polar o-HfO2 with 12.5% of the cations replaced by Y and 3.12% of the O sites left vacant as compensation, uniform switching through the tetragonal structure, (111) film, ε_biax = 0%, one quasirandom Hf28Y4O62 cell | r2SCAN+rVV10 (remark: the tetragonal structure is distorted) | volume per cation site (at the transition state): 33.64 Å³ | computed band gap (at the transition state): 4.6 eV
surface reaction SiFI_ads → SiF_ads + I_ads on CoSi2(110), Co/Si termination | optB88-vdW//rev-vdW-DF2 (remark: the same calculation in rev-vdW-DF2 missed its lab check) | activation barrier from the adsorbed reactant: 0.29 eV